{"formula": "Si-I", "case": "complex formed by substitutional Te and substitutional Zn, charge +1, spin 1/2, about Cs symmetry, nucleus: Si with 1 Zn at 2.32 Å and 3 Si at 2.34 Å, 4.04 Å from the atom with the most spin", "xc": "DD-PBE0 on HSE06 geometries", "remark": "probably depends on the cell's size; rough, as it's sensitive to the k-mesh; the isotropic part lacks core polarization", "isotropic ²⁹Si hyperfine coupling a [MHz]": 7.37, "axial ²⁹Si hyperfine coupling b (A∥ = a + 2b) [MHz]": -1.30}
{"formula": "4H-SiC", "case": "Si-site Cd, 4H polytype, charge -1, spin 1/2, on the hexagonal site of Si, about C1 symmetry, nucleus: Si with 4 C at 1.85 to 1.89 Å, 1.85 Å from the atom with the most spin", "xc": "HSE", "remark": "the isotropic part lacks core polarization", "isotropic ²⁹Si hyperfine coupling a [MHz]": 28.9, "axial ²⁹Si hyperfine coupling b (A∥ = a + 2b) [MHz]": -1.04}